Simulation summary

r2SCAN+rVV10 run on SiGe2C [P3m1] finished: volume per atom = 16.3 A^3/atom
HSE06@PBE run on Sn₅ZnO₆ [Pmm2, No. 25], -2% uniaxial strain along [010] finished: calculated band-gap energy = 0.42 eV
GGA-PBE run on CdCuAl₄O₈ [F4̄3m, No. 216], -1% biaxial strain in the (001) plane (remark: doubtful) finished: density of states N(E) averaged over approximately E_F ± 0.4 eV = 0.242 states/eV per atom, spin polarization near E_F = -76.69 %
HSE06@PBE run on defect chalcopyrite ZnGa₂Se₄ finished: calculated band-gap energy = 2.40 eV [experiment: band gap = 2.2 eV (defect chalcopyrite, 298 K, approximate)]
optB86b-vdW run on W2S3Te [Pmn21] finished: calculated band-gap energy = 0.70 eV
GGA-PBEsol run on LaCuOSe [P4/nmm, No. 129] finished: total (electronic + ionic) dielectric constant = 20.4
GGA-PBE run on Mg2SnGeO6 [R3] finished: polycrystalline shear modulus in the Voigt-Reuss-Hill approximation = 94.87 GPa, aggregate Young's modulus Y (VRH) = 239.2 GPa, C11 = 303.6 GPa, C12 = 113.4 GPa, C13 = 95.31 GPa
PBE+D3(BJ) run on SnO₂ [P6₃mc, No. 186], +4.5% biaxial strain in the (0001) plane finished: lowest zone-center optical phonon frequency (negative if imaginary) = 59.23 cm⁻¹
AM05 run on CsCl-type LiAg [Pm3̄m, No. 221] finished: density of states N(E) averaged over approximately E_F ± 0.2 eV = 0.292 states/eV per atom, C12 = 48.88 GPa
GGA-PBE run on Sr₂TiRuO₆ [I4/m, No. 87], -0.5% biaxial strain in the (100) plane (remark: doubtful) finished: shortest center-to-vertex distance in the Sr coordination polyhedron = 2.740 Å, distance from strontium to the furthest atom in its first coordination sphere = 2.819 Å
GGA-PBEsol run on W₃VS₅Se₃ [P3m1, No. 156] finished: density of states N(E) averaged over approximately E_F ± 0.4 eV = 0.190 states/eV per atom, spin polarization near E_F = -9.40 %, highest spin magnetic moment among all atomic sites = 0.848 Bohr magnetons
GGA-PBE run on Cu₂Te [Imm2, No. 44] finished: volume per atom = 21.5 A^3/atom